Computed values

crystal; space group; system; method; remark; ⟨ε∞⟩; directionally averaged long-wavelength refractive index
ScHOSe; Cmc2_1; -; AK13; -; 3.914; 1.978
CsAuTe; Cmcm; -; PBEsol; -; 5.074; 2.252
Sc2S2Te; Immm; -; PBEsol; doubtful; 10.98; 3.314
NaMgSb; P4/nmm; uniaxially strained by -2% along [110]; PBEsol; doubtful; 9.446; 3.074
YSc2AlN4; Cm; -; PBEsol; doubtful; 9.961; 3.156
In2Al3PAs4; Imm2; +3% biaxial strain in the (001) plane; PBEsol; doubtful; 11.48; 3.389
Pb3Zn3S2Se4; P3m1; -; PBEsol; doubtful; 8.705; 2.950
ScIn3AlN5; R3m; -; r²SCAN+D3(BJ)-ATM; doubtful; 6.717; 2.592